Crystal & Space group & Case & Functional & Result & experiment \\
\hline
eta-carbide-type Ni₂OTi₄ & - & - & DFT (r2SCAN) & shear elastic modulus 100 GPa; Young modulus 251 GPa & Ni2OTi4 (phase not stated): Young's modulus 261.9 GPa (reaction phase in brazed joint, nanoindentation) \\
corundum-type Mg₄Nb₂O₉ & - & - & hybrid DFT (HSE06) & computed smallest direct gap 5.27 eV; computed E_gap with SO coupling 5.24 eV & - \\
GeIr₂O₆ & C2/m & (001) face & r2SCAN+rVV10 & E_vac − E_F 6.20 eV & - \\
B₃CNb₃ & Cmcm & - & DFT (r2SCAN) & shear elastic modulus 202 GPa; Young modulus 490 GPa & - \\
B₂Co₂Hf & I4/mmm & (116) face, spin-restricted & DFT (r2SCAN) & surface energy per unit area 2.97 J/m2 & - \\
HgCd2Se2S & Cmc21 & - & hybrid DFT (HSE06) & computed energy band gap 1.20 eV & - \\
Ir₂LaTa₂ & I4/mmm & (104) face & DFT (r2SCAN) & surface energy per unit area 1.92 J/m2 & - \\
ordered HgSe₀.₈S₀.₂ & R3m & (10-11) face & DFT (r2SCAN) & surface energy per unit area 0.25 J/m2 & - \\
Al₅Cu₇Zr & Imm2 & - & DFT (r2SCAN) & transport spin polarisation P_t (negative for minority spin) 0.00 %; lowest Drude plasma frequency in any crystal direction 3.92 eV; largest principal value of the plasma frequency tensor 5.44 eV; ρ × λ 16.6 10⁻¹⁶ Ω m²; resistivity times electron mean free path along the axis where the product is smallest 11.2 10⁻¹⁶ Ω m²; ρλ along the worst axis 22.2 10⁻¹⁶ Ω m² & - \\
ordered AgGa₀.₅Al₀.₅S₂ & I-4 & - & DFT (r2SCAN) & volume per atom 21.4 Å3/atom & - \\
red P₂Zn & - & - & the study of doping limits (r2SCAN, against HSE06's band edges) & n-type doping limit (E_CBM − E_F) -0.36 eV; VBM-referenced Fermi energy at the hole-doping limit -0.32 eV & - \\
AgCdVO4 & Pnma & - & DFT (r2SCAN) & crystallographic density D_x 5.94 g/cm3; ΔE vs. competing phases -22 meV per atom; cohesive energy E_c 4.61 eV atom⁻¹ & - \\
NiAs-type AlP & P6₃/mmc & (10-12) face & DFT (r2SCAN) & surface energy per unit area 0.77 J/m2 & - \\
Al₆Ga₁₆In₈O₄₈PbSi & C2 & spin-restricted & r2SCANh & crystallographic density D_x 5.96 g/cm3 & - \\
HgInPSe & R3m & - & HSE06+D3 & computed smallest direct gap 0.73 eV; computed E_gap with SO coupling 0.63 eV; crystallographic density D_x 6.73 g/cm3; ΔE vs. competing phases 19 meV per atom & - \\
CuPtSn₂ & P-3m1 & - & DFT (r2SCAN) & ΔE_f -0.32 eV atom⁻¹ & - \\